Calculated properties

- Sc2Tl2SSe3 [#156]: r2SCAN meta-GGA formation energy -1.5 eV per atom